DFT results

- the gas-phase reaction Al(CH3CH(CH3)O)(N(CH3)2)2 → AlH(CH3CH(CH3)O)(N(CH3)2) + CH3NCH2: rev-vdW-DF2//PBE0-D3(BJ) (remark: the same calculation in ωB97M-V missed its lab check on main-group barriers) ΔH‡(298 K), single step 154.5 kJ/mol
- gas-phase reaction Sb(iBu)3 → SbH(iBu)2 + Me2C=CH2: r2SCAN-D4//PBE0-D3(BJ) (remark: not checked against measurements) one-step activation enthalpy at 298 K 226.2 kJ/mol
- gas-phase reaction RuBr3 + NH3 → RuBr2(NH2) + HBr: ωB97M-V//PBE0-D3(BJ) (remark: not checked against measurements; the products need a change of spin; the barrier from the reactants' complex may be much higher) single-step enthalpy barrier at 298 K from separated reactants 49.6 kJ/mol, Δ‡G (one step, 298 K, 1 bar, from separated reactants) 90 kJ/mol, Δ‡G (one step, 500 K, 1 bar, from separated reactants) 118 kJ/mol, Δ‡G (one step, 700 K, 1 bar, from separated reactants) 145 kJ/mol
- the gas-phase abstraction Ti(N(CH3)2)4 + H → Ti(CH3NCH2)(N(CH3)2)3 + H2: ωB97M-V//ωB97X-D3(BJ) (remark: this method missed its lab check on activation energies) enthalpy barrier at 298 K with respect to the free reactants on the doublet potential energy surface 10.0 kJ/mol
- gas-phase ligand exchange between SiH2I2 and AlH3 to form SiH3I and AlH2I: r2SCAN-D4//ωB97X-D3(BJ) (remark: not checked against measurements) 298 K activation enthalpy for the singlet channel measured from the separated-reactant asymptote -14.0 kJ/mol
- the gas-phase reaction Ti(NMe2)4 + H2O → Ti(NMe2)3(OH) + HNMe2: ωB97M(2)//PBE0-D3(BJ) (remark: not checked against measurements; the barrier from the reactants' complex may be much higher) single-step enthalpy barrier at 298 K from separated reactants 1.4 kJ/mol
- gas-phase protolysis Ru(EtCp)(dmpd) + N2H4 → Ru(NH2NH)(dmpd) + EtCpH, EtCpH: 1-ethylcyclopentadiene, dmpd: 2,4-dimethylpentadienyl: PBE0-D3(BJ)//ωB97X-D3(BJ) (remark: the same calculation in ωB97M-V missed its lab check on activation energies; the saddle lies below the separated products; part of the path wasn't followed, so the barrier may be higher) 298 K activation enthalpy for the singlet channel measured from the separated-reactant asymptote 137.3 kJ/mol
- vapor-phase oxidative addition (OA) step Ir(CH2CHCH2)(CO)3 + SiH2Cl2 → Ir(CH2CHCH2)(SiH2Cl)Cl(CO)3: ωB97M-V//ωB97X-D3(BJ) (remark: this method missed its lab check on activation energies) 298 K activation enthalpy for the singlet channel measured from the separated-reactant asymptote 111.9 kJ/mol
- TaF5 + HN(CH3)2 → Ta(N(CH3)2)F4 + HF (protonolysis, gas phase): ωB97M-V//ωB97X-D3(BJ) (remark: this method missed its lab check on activation energies; the saddle lies below the separated products) 298 K activation enthalpy for the singlet channel measured from the separated-reactant asymptote 38.3 kJ/mol
- gas-phase reaction SiMe3(NHSiMe3) + NH3 → SiMe3(NH2) + SiMe3(NH2): r2SCAN-D4//PBE0-D3(BJ) (remark: not checked against measurements; the barrier from the reactants' complex may be much higher) single-step enthalpy barrier at 298 K from separated reactants 152.2 kJ/mol
- gas-phase reaction SiCl3(NHMe) → SiHCl3 + HN=CH2: PBE0-D3(BJ) (remark: not checked against measurements) one-step activation enthalpy at 298 K 325.6 kJ/mol, one-step entropy change on activation at 298 K and 1 bar -16 J/(mol K)
- gas-phase reaction Al(CH3CH(CH2)CH3)2(MeCp) → Al(CH3CH(CH2)CH3)(MeCp)(CH3) + CH3CHCH2: optB88-vdW//PBE0-D3(BJ) (remark: the same calculation in ωB97M-V missed its lab check on main-group barriers; a bond opens before this saddle, over an unknown barrier) ΔH‡(298 K), single step 143.4 kJ/mol
- gas-phase ligand exchange between In(CH3)3 and Si2H6 to form InH(CH3)2 and CH3SiH2SiH3: PBE0-D3(BJ)//ωB97X-D3(BJ) (remark: not checked against measurements) 298 K activation enthalpy for the singlet channel measured from the separated-reactant asymptote 105.6 kJ/mol
- gas-phase reaction GeH3(OtBu) → GeH2 + tBuOH: CCSD(T)//PBE0-D3(BJ) (remark: not checked against measurements) one-step activation enthalpy at 298 K 231.1 kJ/mol
- the gas-phase reaction AlH3(NEtMe2) + HF → AlH2F(NEtMe2) + H2: ωB97M-V//PBE0-D3(BJ) (remark: not checked against measurements; the reactants first form a complex; the barrier from the reactants' complex may be much higher) single-step enthalpy barrier at 298 K from separated reactants -2.9 kJ/mol, Δ‡G (one step, 298 K, 1 bar, from separated reactants) 42 kJ/mol, Δ‡G (one step, 500 K, 1 bar, from separated reactants) 73 kJ/mol, Δ‡G (one step, 700 K, 1 bar, from separated reactants) 105 kJ/mol
- gas-phase reaction TeH(OEt) → Te + EtOH: CCSD(T)//PBE0-D3(BJ) (remark: not checked against measurements; the products need a change of spin) one-step activation enthalpy at 298 K 152.5 kJ/mol